Calculated properties

Y4Ni4Al [C2/m] by r²SCAN => bulk modulus 88 GPa
NaCo3(HPO4)2(PO4) [C2/c] by r²SCAN+U => bulk modulus 113 GPa
Ti$_2$ZnN MAX phase by r²SCAN => bulk modulus 153 GPa
Tl$_3$TaSe$_3$S [R3m] by r²SCAN+rVV10 => bulk modulus 26 GPa
Ni4ZnAl [C2/m] by r²SCAN => bulk modulus 188 GPa
Sr$_2$InTiS$_5$ [Cmc2$_1$] by r²SCAN => bulk modulus 49 GPa
Sc$_8$GeTe$_4$Se$_3$ [R$\bar{3}$m] by r²SCAN => bulk modulus 75 GPa
Cs3Cr2I9 [P63/mmc] by r²SCAN+U+rVV10 => bulk modulus 14 GPa